HgCd2MgTe4 (Cm, no. 8) (-2.4% strain applied along the [001] axis) was studied in MACE-MPA-0 (machine-learned potential), where its energy relative to the unstrained cell equals 2.290 meV/atom and its uniaxial stress, positive in tension equals -0.818 GPa.
ZnCd3S4 (P-43m, no. 215) ((001) in-plane biaxial strain of -1%) was studied in DFT-PBEsol, where its energy relative to the unstrained cell equals 0.850 meV/atom and its mean in-plane stress, positive in tension equals -0.595 GPa.
FeNi (C2/m, no. 12) (-1.5% strain applied along the [010] axis) was studied in MEAM (force field), where its energy relative to the unstrained cell equals 2.014 meV/atom and its uniaxial stress, positive in tension equals -3.825 GPa.
A 2D slab of GeSb2S2Te2 (under an in-plane biaxial strain of -1.6%) was studied in rVV10, where its energy relative to the unstrained cell equals 3.976 meV/atom and its mean in-plane stress, positive in tension equals -1.964 N/m.
Si4C3Ge (Cm, no. 8) (+1% strain applied along the [001] axis) was studied in PET-OMAD-S (machine-learned potential), where its energy relative to the unstrained cell equals 1.174 meV/atom and its uniaxial stress, positive in tension equals 2.783 GPa.
Within PET-MAD-S 1.6 (machine-learned potential), Ge7C (P3m1, no. 156) ((0001) in-plane biaxial strain of -0.8%) is found to have an energy relative to the unstrained cell of 1.428 meV/atom and a mean in-plane stress, positive in tension of -1.443 GPa.
Zn3CdTe4 (P3m1, no. 156) ((0001) in-plane biaxial strain of +2.4%) was studied in CHGNet 0.3.0 (machine-learned potential), where its energy relative to the unstrained cell equals 4.490 meV/atom and its mean in-plane stress, positive in tension equals 0.948 GPa.
Within DFT-PBEsol, InGaZnO4 (R3m) (+1.2% biaxial strain in the (0001) plane) is found to have an energy relative to the unstrained cell of 2.522 meV/atom and a mean in-plane stress, positive in tension of 3.001 GPa.
Within SevenNet-l3i5 (machine-learned potential), AgTe2Se (I4/mmm, no. 139) (-4.5% strain along the [001] axis, no transverse cell relaxation) is found to have an energy relative to the unstrained cell of 18.72 meV/atom and a uniaxial stress, positive in tension of -5.301 GPa.
GaIn2P3 (P3m1, no. 156) ((0001) in-plane biaxial strain of +1%) was studied in GFN1-xTB (tight binding), where its energy relative to the unstrained cell equals 1.947 meV/atom and its mean in-plane stress, positive in tension equals 1.237 GPa.
SnMg2GeN4 (Pc, no. 7) (+2% strain applied along the [001] axis) was studied in PET-MAD-S 1.6 (machine-learned potential), where its energy relative to the unstrained cell equals 2.977 meV/atom and its uniaxial stress, positive in tension equals 3.805 GPa.
Within DFT-PBE, Cd2SeTe (R3m, no. 160) ((0001) in-plane biaxial strain of -1.2%) is found to have an energy relative to the unstrained cell of 2.095 meV/atom and a mean in-plane stress, positive in tension of -0.861 GPa.
Within DFT (r2SCAN), Al4Cu15 (P4/mmm, no. 123) ((001) in-plane biaxial strain of -2%) (remark: doubtful) is found to have an energy relative to the unstrained cell of 5.145 meV/atom.
MnB2 (manganese diboride) (P6/mmm, no. 191) ((11-20) in-plane biaxial strain of -2.4%) was studied in DFT (r2SCAN) (remark: not the ground state; doubtful), where its energy relative to the unstrained cell equals 9.232 meV/atom and its mean in-plane stress, positive in tension equals -7.994 GPa.
Within MACE-MPA-0 (machine-learned potential), MoV2TaCN3 (P3m1, no. 156) ((0001) in-plane biaxial strain of +2.4%) is found to have an energy relative to the unstrained cell of 19.88 meV/atom and a mean in-plane stress, positive in tension of 12.76 GPa.
Within DFT (r2SCAN), ScYSi2O7 (C2, no. 5) ((001) in-plane biaxial strain of +1.2%) is found to have an energy relative to the unstrained cell of 2.503 meV/atom and a mean in-plane stress, positive in tension of 2.731 GPa.